Computed values

[HSE06 ΔSCF on r²SCAN+rVV10 geometries] α-cristobalite SiO2(101) with 4.9 single silanols per nm², surface O atom (bonded to Si, and to Hf of the adsorbate; 0.4 Å below the adsorbate-free surface's top heavy atom) beside the adsorbed product of the step Hf-O-H* + GaMe3 → Hf-O-GaMe2* + CH4 (earlier: HfCl4 binds at O-H and loses Cl as HCl, then H2O replaces the grafted group's Cl with OH, releasing HCl (three times)), coverage 0.61 per nm² (remark: its lab check passed, but had no case like this; the product may have lower forms): O 1s binding energy (referenced to the vacuum level of the adsorbate-free surface, calibrated to one measured line) = 537.17 eV, XPS chemical shift of O 1s from the substrate component = -0.78 eV
[PBEsol ΔSCF on r²SCAN+rVV10 geometries] fluorinated monoclinic ZrO2(001), with 7.5 bridging F per nm², surface O atom (bonded to 2 Zr; 0.2 Å below the surface's top heavy atom; one of 4 alike) (remark: its lab check passed, but had no case like this): O 1s binding energy (referenced to the vacuum level, calibrated to one measured line) = 535.72 eV, XPS chemical shift of O 1s from the substrate component = -0.50 eV
[r²SCAN ΔSCF on r²SCAN+rVV10 geometries] hydroxylated m-HfO₂(1̄11) slab with 2.3 singly coordinated and 2.3 bridge-bonded OH groups per nm² of surface, surface O atom (bonded to Hf, and to Hf of the adsorbate; level with the adsorbate-free surface's top heavy atom) beside the adsorbed product of the step O-H* + O-HfBr3* → (O)2HfBr2* + HBr (earlier: HfBr4 binds at O-H and loses Br as HBr), coverage = 0.76/nm2 (remark: its lab check passed, but had no case like this; the product may have lower forms): O 1s binding energy (referenced to the vacuum level of the adsorbate-free surface, calibrated to one measured line) = 534.62 eV, XPS chemical shift of O 1s from the substrate component = -0.58 eV, initial-state part of BE(O 1s) − BE(substrate O 1s) = -0.63 eV, core-hole screening contribution to the O 1s BE shift relative to the substrate signal = 0.05 eV
[r²SCAN ΔSCF on r²SCAN+rVV10 geometries] clean RuAl(110), O atom (bonded to C; one of 2 alike) of intact adsorbed W(CO)6, coverage = 1.00/nm2 (remark: its lab check passed, but had no case like this; at best metastable, as a reacted form is lower; a charge-transfer final state, so the main line may lie higher): binding energy of the O 1s photoemission line (zero at the Fermi level, calibrated using one measured line) = 532.42 eV
[HSE06 ΔSCF on r²SCAN+rVV10 geometries] hydroxylated α-Al2O3(0001), with 15.3 bridging OH per nm², surface O atom (bonded to H and 2 Al, and to Zr of the adsorbate; level with the adsorbate-free surface's top heavy atom) beside the adsorbed product of the step O-H* + O-ZrCl3* → (O)2ZrCl2* + HCl (earlier: ZrCl4 binds at O-H and loses Cl as HCl), coverage 0.73 per nm² (remark: its lab check passed, but had no case like this; the product may have lower forms): O 1s binding energy (referenced to the vacuum level of the adsorbate-free surface, calibrated to one measured line) = 535.70 eV, XPS chemical shift of O 1s from the substrate component = 1.55 eV
[HSE06 ΔSCF on r²SCAN+rVV10 geometries] Si(100)-(2×1), with one Cl on each dimer atom, O atom (bonded to 2 Si of the surface) of reacted H2O2 (split into H2O (with no bond to the surface) and O (on Si)), coverage 0.85 per nm² (remark: other products may be lower): O 1s binding energy (referenced to the vacuum level of the adsorbate-free surface, calibrated to one measured line) = 536.97 eV
[r²SCAN ΔSCF on r²SCAN+rVV10 geometries] amorphous InGaZnO4 with 6.9 OH per nm², surface O atom (bonded to 2 H and In; donating an H bond to Cl, donating an H bond to O; 0.3 Å above the adsorbate-free surface's top heavy atom) beside intact adsorbed HfCl4, coverage 0.86 per nm² (remark: its lab check passed, but had no case like this; one small patch, and a learned potential made the glass; the surface is metastable, as it has a lower form; a bond of the surface opens): O 1s binding energy (referenced to the vacuum level of the adsorbate-free surface, calibrated to one measured line) = 537.77 eV, XPS chemical shift of O 1s from the substrate component = 3.22 eV, initial-state part of BE(O 1s) − BE(substrate O 1s) = 1.48 eV, core-hole screening contribution to the O 1s BE shift relative to the substrate signal = 1.74 eV
[r²SCAN ΔSCF on r²SCAN+rVV10 geometries] Ir(111), with a quarter layer of O in fcc hollows (2×2), surface O atom (bonded to Ir, and to C of the adsorbate; 0.8 Å above the adsorbate-free surface's top heavy atom) beside intact adsorbed CF3COOH, coverage 0.98 per nm² (remark: its lab check passed, but had no case like this; at best metastable, as a reacted form is lower; a bond of the surface opens): binding energy of the O 1s photoemission line (zero at the Fermi level, calibrated using one measured line) = 530.31 eV
[r²SCAN ΔSCF on r²SCAN+rVV10 geometries] bare (0001)-oriented ruthenium surface, O atom (bonded to H and C, and to Ru of the surface) of intact adsorbed CF3COOH, coverage = 0.99/nm2 (remark: its lab check passed, but had no case like this): binding energy of the O 1s photoemission line (zero at the Fermi level, calibrated using one measured line) = 532.50 eV